Calculated properties

| compound | case | theory | remark | result |
|---|---|---|---|---|
| rutile TiO2 codoped with 1 Al_Ti and 1 F_O per 8 f.u. | most stable configuration found, (110)-oriented film, -2% in-plane biaxial strain, Cm symmetry, axes of the ideal rutile cell, a ≤ b | PBEsol on r2SCAN+rVV10 geometries | this method missed its lab check | high-frequency dielectric constant along a 6.14; ε∞ (E ∥ b) 6.14; high-frequency dielectric constant along c 7.15 |
| (2×1)-reconstructed Si(100) carrying one Br on every dimer atom | etch step (*Si)2(*SiBr)SiBr → the surface without it + SiBr2(g) (SiBr2 leaving, with its neighbour's Br), 1.18 nm² surface cell | rev-vdW-DF2//r2SCAN+rVV10 | r2SCAN+rVV10 missed its lab check on desorption; for the first to leave a perfect terrace; other bonds change too | net reaction energy after product desorption 4.82 eV |
| NiO(100) surface without adsorbates | recoil ejection of O from the surface, outward normal impulse on an outermost oxygen atom bound to the surface via 5 nickel neighbors, recoil energy 7.579 eV, one trajectory in a 1.38 nm² simulation cell at 0 K | r2SCAN molecular dynamics | - | net potential-energy increase ΔEp after 67.01 fs 6.59 eV; net potential-energy increase ΔEp after 88.01 fs 6.73 eV |
| tetragonal (P42/nmc) ZrO2:Y with Y at a cation-site fraction of 12.5% and compensating V_O at an O-site fraction of 3.12% | zero pressure, one Zr28Y4O62 SQS | r2SCAN+rVV10 | - | mean Bader net atomic charge on yttrium 2.27 e; mean Bader net atomic charge on zirconium 2.69 e; mean Bader net atomic charge on oxygen -1.36 e |
| rhombohedral LaAlO3 | interstitial H (H_i) diffusion, path: the lowest for long-range travel within one plane, charge -1 | DFT (PBEsol) | rough, as the host's stress is far from linear; a rival form or path lies close; not checked against measurements | lowest principal value of the migration dipole tensor, P_saddle − ⟨P_ground⟩ with the ground state averaged over its orientations (positive when it dilates the lattice) -4.3 eV; intermediate principal value of the saddle-point elastic dipole tensor relative to the orientation-averaged ground state (positive = expansive) 4.7 eV; highest principal value of the activation elastic dipole tensor (saddle point minus orientation-averaged ground state, positive for expansion) 19.0 eV |
| the reaction MoHF4* → MoF4* + H* on Mo(110) | - | rev-vdW-DF2 | - | d(Mo–H) at the transition state for the bond being cleaved 1.96 Å; magnitude of the imaginary vibrational wavenumber at the saddle point, slab kept rigid 67 cm⁻¹; Bader charge on the adsorbate in the transition state (net) -1.39 e; ZPE correction to the forward barrier -0.02 eV |
| antipolar Pbca-Hf0.5Zr0.5O2 with 6.25% of the host cations replaced by germanium | coherent with the (111) plane of the polar phase at +2% biaxial strain, in its own most stable orientation, one SQS supercell (Hf15Zr15Ge2O64) | r2SCAN+rVV10 | - | unit-cell volume per cation site 33.81 Å³; mean in-plane stress (tensile positive) 7.6 GPa |
| hydroxylated m-ZrO2(-111) at a bridging OH coverage of 4.5 nm⁻² | surface Zr atom (bonded to 8 O; 1.9 Å below the adsorbate-free surface's top heavy atom) beside reacted B2H6 (rearranged), surface coverage 0.75 nm⁻² | HSE06 ΔSCF on r2SCAN+rVV10 geometries | its lab check passed, but had no case like this; other products may be lower; less sure for a transition metal in a compound | Zr 3d5/2 CLS relative to the substrate component 0.23 eV |
| amorphous In-Ga-Zn oxide (In:Ga:Zn = 1:3:2) | O atom (bonded to 1 In and 2 Ga; 3.21 Å from the defect) at an O vacancy (charge 0; the missing O was bonded to 1 In and 2 Ga; nearest metals Ga at 1.5 Å, Ga at 1.6 Å, In at 2.7 Å, Zn at 3.3 Å and In at 3.5 Å) | LAK on r2SCAN geometries | such values missed their lab check; a learned potential made the glass | ¹⁷O quadrupole coupling C_Q (eQV_zz/h) 5.53 MHz |
| Ni(CH2CHCH)Cp adsorbed on Ni/Si-terminated NiSi(111) | - | rev-vdW-DF2 | this method missed its lab check | formation energy referenced to solid Ni and gas-phase CH4 and H2 6.89 eV |
| amorphous Al2O3 | reaction Al-O + NH3 → Al-NH2 + H-O of one molecule with one Al-O bond, at one 1.77 Å bond picked as typical, with the attacked Al bonded to 4 O, and the leaving O to 3 Al at angles of 115° and 118° to the bond | r2SCAN on r2SCAN+rVV10 geometries | not checked against measurements; a learned potential made the glass; other bonds change too; the search is unsure in glasses with a metal | energy of the pre-reaction complex relative to the gas-phase molecule and the bare glass 1.35 eV |
| gas-phase reaction V(vinyl)4 → V(vinyl)3 + vinyl | - | a collision-limit estimate on PBE0-D3(BJ) | not checked against measurements | upper bound on log10(k∞/s⁻¹) at 200 °C -4.0; upper bound on log10(k∞/s⁻¹) at 300 °C 0.0; upper bound on log10(k∞/s⁻¹) at 400 °C 2.8 |